First-principles data

CaTlSeCl (space group R3m) by SCAN+rVV10 => average volume per atom 29.4 Å³ per atom
CsBrF2 (space group R-3m) by PBEsol => bulk modulus B 18 GPa
B5P3AsSb (space group R3m) by GFN1-xTB (tight binding) => lowest ω_opt(Γ) (< 0 if imaginary) 76.63 1/cm
Sr4La2AlInO2 (space group I4/mmm), on the lattice of Ca4La2AlInO2 by HSE06 (remark: without LO-TO splitting) => highest-frequency Γ mode without LO–TO splitting 426 1/cm
Ag4Al (space group Cmmm) by LDA (remark: doubtful: it includes the strain energy of another functional's geometry) => E_f 0.07 eV per atom
Ti2Ru (space group I4/mmm) by PBEsol => c-axis resistivity–mean free path product 17.87 10⁻¹⁶ Ω m², relative energy E_rel (reference: P4/mmm structure) -15.19 meV per atom
La2CuBiS5 (space group Ima2) by PBEsol => E_f -1.41 eV per atom
Cd4MgS4Se (space group R3m), (11-20) plane strained biaxially by +2.4% by r2SCAN+D3(BJ) => energy difference ΔE with respect to the unstrained lattice 8.100 meV per atom, mean in-plane stress σ_∥ (positive = tensile) 2.173 GPa